Calculations on tetrakis(dimethylamido)hafnium adsorbed on a full inhibitor layer of (3-aminopropyl)triethoxysilane (bound by APTES + H* → SiC7H18NO2* + C2H6O; 1.4 per nm²) on OH-terminated amorphous SiO2 (4.1 OH nm⁻²) (1.45 nm² cell) with transition-state theory on HSE06-D3(BJ)//r²SCAN+rVV10 (remark: not checked against measurements; one patch of a glass that a learned potential made; the slab has a lower form; with estimated vibrations) yield a log10 of the rate constant of molecular desorption in s⁻¹ (150 °C) of 11.8.